We ran AM05 on NaAgGeS3 [P21] (remark: doubtful: it includes the strain energy of another functional's geometry) and found that its mixing energy relative to Ag$_2$GeS$_3$ and Na$_2$GeS$_3$ in the Cmc21 structure is 2.327 meV per atom.
When V$_{Ni}^{0}$ (site 2 of 2) in Ni$_3$Si [P4/mmm, no. 123] (+2% biaxial strain in the (001) plane, 32-atom supercell) is calculated with PBEsol, the average outward displacement of the defect's nearest neighbors is -0.030 Å and the greatest distance moved by any host atom is 0.053 Å.
When GaAl$_7$P$_2$As$_6$ [Imm2, no. 44] is calculated with GFN1-xTB (tight binding), the polycrystalline shear modulus in the Voigt-Reuss-Hill approximation is 30.58 GPa, the VRH-averaged elastic modulus E is 79.61 GPa, the highest zone-center phonon frequency of the computed cell is 389.5 1/cm and the mixing energy relative to Ga$_4$PAs$_3$ and Al$_4$PAs$_3$ in the Amm2 structure is -14.64 meV per atom.
We ran r2SCAN on the (11-20) surface of MgCdSSe [P3m1] (8.3 Å film) and found that its E$_{surf}$ is 0.43 J/m2.
We ran PBEsol on HgZn$_3$Cd$_2$Mg$_2$Te$_8$ [Cm, no. 8] and found that its ΔE$_f$ is -0.39 eV atom⁻¹.
When a neutral Pb vacancy (next to 3 Br and 3 I) in Pb2SnBr2I4 [P3m1] (36-atom cell) is calculated with PBE+D3(BJ), the average outward displacement of the defect's nearest neighbors is -0.071 Å and the greatest distance moved by any host atom is 0.269 Å.
When a neutral O vacancy (site 2 of 3) in Cd3Zn2O5 [R-3m] (30-atom cell) is calculated with r2SCAN, the N(E) within ~0.4 eV of E$_F$ is 0.044 states/eV per atom.
We ran PBE on V$_{O}^{0}$ (site 5 of 10) in In$_4$AsPO$_{10}$ [P1, no. 1] (supercell size: 32 atoms) and found that its greatest distance moved by any host atom is 0.278 Å.